crystal, symmetry, system, method, electron work function [eV]
Ag2F5H2(010), "Immm, #71", 4.8 Å thick, r2SCAN+SOC, 7.4